According to rev-vdW-DF2, the reaction Al(Me-amd)(CH3)* → Al(Me-amd)* + CH3* on Cu(111) (Me-amd: N,N'-dimethylacetamidinate) has a Al-C distance in the transition state (breaking bond) of 2.98 Å, a magnitude of the transition state's imaginary frequency (rigid slab) of 85 cm-1, a net Bader charge on the adsorbate in the transition state of 0.70 e and a zero-point correction to the forward barrier of -0.02 eV.

At the rev-vdW-DF2 level, Al(CH$_{3}$)$_{2}$I* → Al(CH$_{3}$)I* + CH$_{3}$* on the Al/Cu-terminated η2-CuAl(001) surface, indexed with b < c < a shows a Al-C distance in the transition state (breaking bond) of 2.87 Å, a magnitude of the transition state's imaginary frequency (rigid slab) of 41 cm-1, a net Bader charge on the adsorbate in the transition state of -0.40 e and a zero-point correction to the forward barrier of -0.02 eV.